First-principles data

formula	space group	system	method	remark	surface energy [J/m2]
orthorhombic ZnSiN2	Pna21	(010) surface, 15.6 Å film	LDA	doubtful: it includes the strain energy of another functional's geometry	2.6